First-principles data

According to DFT (PBEsol), Fe7Al2 (space group P-3m1) (at 5 GPa) has a relative volume change of -2.744 %.
At the DFT (PBEsol) level, Mn2Rh3Ge (space group P-3m1) (at 3 gigapascals) shows a relative volume change of -1.330 %.
According to r2SCAN meta-GGA, V2CrMo3Mn6 (space group I4mm) (at 3 gigapascals) has a relative volume change of -1.052 %.
At the HSE06 hybrid DFT level, Cs2NaSbO4 (space group I-4) (at 0.5 gigapascals) shows a relative volume change of -1.756 %.
At the r2SCAN meta-GGA level, Cd3PtGa3Ge2 (space group P-62m) (at 9 gigapascals) shows a relative volume change of -8.535 %.
According to r2SCAN meta-GGA, RbAlSe2O8 (space group P-3m1) (at 12 gigapascals) has a relative volume change of -19.43 %.
According to r2SCAN meta-GGA, Sc6WO12 (space group R-3) (at 3 GPa) has a relative volume change of -1.594 %.
At the DFT (PBEsol) level, Y2ScNi9 (space group R-3m) (at 1.5 GPa) shows a relative volume change of -0.966 %.